DFT results

Q: What does HISS give for Zr3As4 (space group I-43d)?
A: The volume is 19 Å³ per atom.